{"compound": "Cs2H4AsPO8", "space_group": "Pm", "method": "B3LYP", "remark": "doubtful: it includes the strain energy of another functional's geometry", "enthalpy of mixing ΔH_mix from the P21/m end members CsH2AsO4 and CsH2PO4 [meV/atom]": 2.307}